Simulation summary

According to DFT (r2SCAN), a (11-20)-oriented surface of Fe2CoNi (#160) (6.2 Å thick film) (remark: doubtful: the cells may differ in a second way, such as a distortion that only some of them made, so their differences needn't come from the stated change) has a density of states within about 0.2 eV of the Fermi level of 0.666 states/eV per atom and a spin polarisation near the Fermi level of -62.10 %.
At the DFT (r2SCAN) level, Fe2AgAl3 (P4/mmm) shows a density of states within about 0.2 eV of the Fermi level of 0.693 states/eV per atom, a spin polarisation near the Fermi level of -67.45 % and a largest spin moment on one atom of 0.599 μB.